With transition-state theory on r2SCAN+rVV10, we obtain for the reaction Si3H8(g) → Si2H5* + SiH3* (dissociative adsorption; Si2H5 goes to the Si adatom and SiH3 to the Si rest atom) at an adatom and the nearest rest atom (bare Si and bare Si) on clean Si(111)-2×2 with adatoms (1.54 nm² cell) (remark: this method missed its lab check on barriers) a log10 of the rate constant of crossing the barrier in s⁻¹ (from the adsorbed state, 800 °C) of 9.9 and a log10 of the rate constant of crossing the barrier in s⁻¹ (from the adsorbed state, 1000 °C) of 10.2.